When tetragonal Ni₃P is calculated with r2SCAN, the calculated density is 8.08 g/cc, the decomposition energy (negative if stable) is -16 meV/atom, the cohesive energy Ec is 4.77 eV/atom and the DOS(EF) is 0.54 per eV per atom. Experimentally, it has a density of 7.7 g/cm³ (Fe3P type, 298 K).

We ran PBEsol on orthorhombic ScTi₁₄Re₅OsB₁₈ [Amm2, No. 38] and found that its calculated density is 8.28 g/cc, its decomposition energy (negative if stable) is 45 meV/atom and its DOS(EF) is 0.34 per eV per atom.

When rhombohedral Hf₂TaN [R3̄m, No. 166] is calculated with r2SCAN, the calculated density is 14.15 g/cc, the decomposition energy (negative if stable) is 88 meV/atom, the cohesive energy Ec is 7.30 eV/atom and the DOS(EF) is 0.72 per eV per atom.

We ran r2SCAN on hexagonal Ta₂Si [P6̄2m, No. 189] and found that its calculated density is 13.34 g/cc, its decomposition energy (negative if stable) is 142 meV/atom, its cohesive energy Ec is 7.33 eV/atom and its DOS(EF) is 0.96 per eV per atom. When Ta2Si (I4/mcm) is measured, the density is 13.54 g/cm³ (X-ray).

When Ca2SnN [Cmcm] is calculated with r2SCAN, the calculated density is 4.08 g/cc, the decomposition energy (negative if stable) is 13 meV/atom, the cohesive energy Ec is 3.92 eV/atom and the DOS(EF) is 0.16 per eV per atom.

We ran r2SCAN+rVV10 on La2NBr [R-3m] and found that its calculated density is 6.69 g/cc, its decomposition energy (negative if stable) is 7 meV/atom, its cohesive energy Ec is 5.42 eV/atom and its DOS(EF) is 0.27 per eV per atom.

We ran r2SCAN on MgZnBe6O8 [I-4m2] and found that its calculated density is 3.56 g/cc, its decomposition energy (negative if stable) is 108 meV/atom and its cohesive energy Ec is 5.75 eV/atom.

We ran r2SCAN+rVV10 on Mg5Al2Te8 [I-4m2] and found that its calculated density is 4.04 g/cc, its decomposition energy (negative if stable) is 30 meV/atom and its cohesive energy Ec is 3.28 eV/atom.

We ran r2SCAN on Y4HfN5 [I4/m] and found that its calculated density is 7.23 g/cc, its decomposition energy (negative if stable) is 13 meV/atom, its cohesive energy Ec is 6.66 eV/atom and its DOS(EF) is 0.14 per eV per atom.

When orthorhombic FeSb₂ [Pnnm, No. 58] is calculated with r2SCAN, the calculated density is 7.84 g/cc, the decomposition energy (negative if stable) is 74 meV/atom, the cohesive energy Ec is 3.18 eV/atom and the DOS(EF) is 0.29 per eV per atom. When FeSb2 (Pnnm) is measured, the density is 8.27 g/cm³ (seinajokite, marcasite type).

We ran r2SCAN on KY3ThCoNi2C9 [Pmn21] and found that its calculated density is 5.54 g/cc, its decomposition energy (negative if stable) is 69 meV/atom, its cohesive energy Ec is 6.28 eV/atom and its DOS(EF) is 0.22 per eV per atom.

When olivine-type Ca₂SnS₄ is calculated with r2SCAN, the calculated density is 2.89 g/cc, the decomposition energy (negative if stable) is 1 meV/atom and the cohesive energy Ec is 4.36 eV/atom. When it is measured, the density is 2.9256 g/cm³ (orthorhombic, calculated from X-ray cell).